Within r²SCAN, a (211) slab of Pr12Ni6Zn [Im-3] (spin-paired calculation) (remark: perhaps lowered by a distortion) is found to have a surface energy per unit area of 0.9 J/m^2.
Within Boltzmann equation in PET-OMat, on a structure that the potential relaxed and DFT didn't, CaV3O7 [Pnma] (temperature: 300, grain: 20) is found to have a directionally averaged lattice contribution to the thermal conductivity at 300 K (MLFF + BTE) of 3.49 W/mK, an average lattice thermal conductivity without isotope scattering at 300 K from the Boltzmann transport equation with a machine-learned interatomic potential of 3.50 W/mK, a mean frequency-normalised phonon linewidth at 300 K from MLIP-based Boltzmann transport of 1.86 %, a ratio of coherences' conductivity κC to total lattice thermal conductivity at 300 K (Boltzmann equation, machine-learned force field) of 12.30 %, a MLIP-BTE ratio of four-phonon to total scattering for heat-conducting modes at T = 300 K of 19.0 % and a MFP below which phonons contribute 50% of κ_lat at 300 K (ML potential, BTE) of 19.1 nm.